First-principles data

bare TiN(100) slab, RuO4 adsorbed on a full inhibitor layer of benzaldehyde (bound by benzaldehyde → benzaldehyde*; 2.2 per nm²), 1.78 nm² cell, gas at 10 Pa by transition-state theory on rev-vdW-DF2//r²SCAN+rVV10 (remark: not checked against measurements; its electronic state is in doubt; with estimated vibrations) → log10 of the fractional coverage of physisorbed or chemisorbed intact molecules in equilibrium with the gas at 250 °C, not counting reactions 0.0
clean W(110), Mo(C6H6)2 adsorbed on a full inhibitor layer of butanethiol (bound by BuSH → C4H9S* + ½ H2; 6.1 per nm²), 1.48 nm² cell, gas at 10 Pa by transition-state theory on optB88-vdW//r²SCAN+rVV10 (remark: not checked against measurements; a structure isn't fully relaxed; with estimated vibrations) → log10 of the fractional coverage of physisorbed or chemisorbed intact molecules in equilibrium with the gas at 250 °C, not counting reactions -6.1
clean Ru(0001), (cyclopentadienyl)tris(dimethylamido)hafnium adsorbed on a full inhibitor layer of butyl(dimethylamino)dimethylsilane (bound by SiMe2(nBu)(NMe2) → SiC8H20N* + ½ H2; 1.9 per nm²), 1.57 nm² cell, gas at 10 Pa by transition-state theory on r²SCAN+rVV10 (remark: not checked against measurements; with estimated vibrations) → log10 of the fractional coverage of physisorbed or chemisorbed intact molecules in equilibrium with the gas at 250 °C, not counting reactions -8.6
amorphous HfO₂ bearing 6.7 fluorine atoms per square nanometer, HfCl4 adsorbed on a full inhibitor layer of aniline (bound by aniline → aniline*; 3.3 per nm²), 1.19 nm² cell, gas at 10 Pa by transition-state theory on rev-vdW-DF2//r²SCAN+rVV10 (remark: not checked against measurements; one patch of a glass that a learned potential made; the slab has a lower form; with estimated vibrations) → log10 of the fractional coverage of physisorbed or chemisorbed intact molecules in equilibrium with the gas at 250 °C, not counting reactions -9.1
amorphous SiO₂ surface with an OH density of 4.1 nm⁻², tricarbonyl(trimethylenemethane)ruthenium adsorbed on a full inhibitor layer of (dimethylamino)dimethyl(octyl)silane (bound by SiMe2(nOct)(NMe2) + H* → SiC10H23* + C2H7N; 2.8 per nm²), less one molecule per cell,, 1.45 nm² cell, gas at 10 Pa by transition-state theory on optB88-vdW//r²SCAN+rVV10 (remark: not checked against measurements; one patch of a glass that a learned potential made; the reference layer relaxed to a lower form; the slab has a lower form; with estimated vibrations) → log10 of the fractional coverage of physisorbed or chemisorbed intact molecules in equilibrium with the gas at 250 °C, not counting reactions -5.3
Si0.5Ge0.5(100)-(2×1), with one H on each dimer atom, bis(ethylcyclopentadienyl)ruthenium adsorbed, 1.22 nm² cell, gas at 10 Pa by transition-state theory on HSE06-D3(BJ)//r²SCAN+rVV10 (remark: not checked against measurements; one random arrangement of the alloy) → log10 of the fractional coverage of physisorbed or chemisorbed intact molecules in equilibrium with the gas at 250 °C, not counting reactions -6.2
amorphous Al₂O₃ surface with an OH density of 7.2 nm⁻², MoCl5 adsorbed on a full inhibitor layer of FC6H4NH2 (bound by FC6H4NH2 + OH* → C6H5NF* + H2O; 3.6 per nm²), 1.11 nm² cell, gas at 10 Pa by transition-state theory on HSE06-D3(BJ)//r²SCAN+rVV10 (remark: not checked against measurements; one patch of a glass that a learned potential made; the adsorbed precursor is ionized, so this holds only at about one per cell; the slab has a lower form; with estimated vibrations) → log10 of the fractional coverage of physisorbed or chemisorbed intact molecules in equilibrium with the gas at 400 °C, not counting reactions -3.1
clean Cu(111), tris(acetylacetonato)rhodium adsorbed, 1.48 nm² cell, gas at 10 Pa by transition-state theory on r²SCAN+rVV10 (remark: a lower, reacted state exists) → log10 of the fractional coverage of physisorbed or chemisorbed intact molecules in equilibrium with the gas at 250 °C, not counting reactions -6.5
Ge(100)-(2×1), with one H on each dimer atom, (tert-butyl)phosphine adsorbed, 1.28 nm² cell, gas at 10 Pa by transition-state theory on optB88-vdW//r²SCAN+rVV10 (remark: not checked against measurements) → log10 of the fractional coverage of physisorbed or chemisorbed intact molecules in equilibrium with the gas at 250 °C, not counting reactions -8.6
clean Mo(110), MoO2Cl2 adsorbed on a full inhibitor layer of octylphosphonic acid (bound by OctPO3H2 → PC8H18O3* + ½ H2; 5.9 per nm²), less one molecule per cell,, 1.54 nm² cell, gas at 10 Pa by transition-state theory on rev-vdW-DF2//r²SCAN+rVV10 (remark: not checked against measurements; it binds more strongly between the inhibitors; the reference layer relaxed to a lower form; with estimated vibrations) → log10 of the fractional coverage of physisorbed or chemisorbed intact molecules in equilibrium with the gas at 400 °C, not counting reactions -7.7
β-Si₃N₄(0001) with 6.0 Si-H/nm² and 6.0 NH/nm², MoCl5 adsorbed, 1.50 nm² cell, gas at 10 Pa by transition-state theory on ωB97M-V//r²SCAN+rVV10 (remark: not checked against measurements; includes a rearrangement of the surface; the adsorbed molecule has a nearly broken bond) → log10 of the fractional coverage of physisorbed or chemisorbed intact molecules in equilibrium with the gas at 250 °C, not counting reactions 0.0
hydroxylated m-ZrO₂(1̄11) surface (4.5 bridging OH/nm²), tricarbonyl(trimethylenemethane)ruthenium adsorbed on a full inhibitor layer of ethanol (bound by EtOH + OH* → C2H5O* + H2O; 4.5 per nm²), 1.33 nm² cell, gas at 10 Pa by transition-state theory on ωB97M-V//r²SCAN+rVV10 (remark: not checked against measurements; with estimated vibrations) → log10 of the fractional coverage of physisorbed or chemisorbed intact molecules in equilibrium with the gas at 250 °C, not counting reactions -8.2
wurtzite ZnO(0001) surface hydroxylated with 5.6 OH/nm² at bridging sites, (cyclopentadienyl)tris(dimethylamido)hafnium adsorbed, 1.08 nm² cell, gas at 10 Pa by transition-state theory on rev-vdW-DF2//r²SCAN+rVV10 (remark: not checked against measurements; a lower, reacted state exists; includes a rearrangement of the surface; the adsorbed molecule has a nearly broken bond; the polar slab has an unscreened field) → log10 of the fractional coverage of physisorbed or chemisorbed intact molecules in equilibrium with the gas at 250 °C, not counting reactions -2.0
disordered RuO2 layer on Ru(0001), with 3.8 OH per nm² (a model of ruthenium's native oxide), carrying the product of O-H* + MoO2Br2 → O-MoO2Br* + HBr, H2 adsorbed, 1.57 nm² cell, gas at 10 Pa by transition-state theory on optB88-vdW//r²SCAN+rVV10 (remark: not checked against measurements; its electronic state is in doubt; one patch of a glass that a learned potential made) → log10 of the fractional coverage of physisorbed or chemisorbed intact molecules in equilibrium with the gas at 250 °C, not counting reactions -7.3
clean Pt(111), tetraisopropoxohafnium adsorbed, 1.67 nm² cell, gas at 10 Pa by transition-state theory on r²SCAN+rVV10 (remark: its electronic state is in doubt) → log10 of the fractional coverage of physisorbed or chemisorbed intact molecules in equilibrium with the gas at 250 °C, not counting reactions 0.0